Simulation summary

mBJ run on normal spinel Mg2TiO4 (remark: doubtful) finished: m_e* = 4.34 m_0
GGA-PBEsol run on TiSiC2 in P-4m2 finished: C13 = 138.2 GPa, C33 = 300.4 GPa, C44 = 47.21 GPa, isotropic Poisson ratio (VRH) = 0.363, longitudinal wave velocity of the polycrystalline aggregate = 8.627 km/s, S-wave velocity of the polycrystalline material = 4.005 km/s
PBE+rVV10L run on NbP in P-6m2 finished: DOS within ~0.2 eV of E_F = 0.252 states/eV per atom, average v_F = 3.112 10⁵ m/s, directionally averaged bare plasma frequency = 2.154 eV, intraband plasma energy for polarisation parallel to the basal plane = 1.879 eV, Drude plasma energy ħω_p along the c axis = 2.617 eV, ρ × λ (directional average) = 44.07 10⁻¹⁶ Ω m²
PET-OMAD-S (machine-learned potential) run on InGaN2 in P-4m2 finished: formation energy per atom = -0.26 eV atom⁻¹
GGA-PBEsol run on W2Al3 in I4/mmm, on the lattice of Ru2Al3 finished: average nearest-neighbour interatomic distance = 2.593 Å, mean bond length between the W site and its 14 nearest neighbours = 2.768 Å
HSE06@PBE run on tetragonal PtS, -4.5% biaxial strain in the (001) plane, other dimensions held finished: computed E_g (direct) = 1.704 eV [lab value: unstrained PtS (P42/mmc): band gap 0.64 eV (thermal gap)]
GGA-PBEsol run on TaNbC in P3m1 finished: computed E_g = 0.00 eV
r²SCAN run on Ti2RuMo in P4/mmm finished: DOS within ~0.2 eV of E_F = 0.771 states/eV per atom, average v_F = 4.976 10⁵ m/s, Voigt–Reuss–Hill shear modulus = 79.40 GPa, E_Hill = 210.8 GPa, C11 = 334.1 GPa, C12 = 156.2 GPa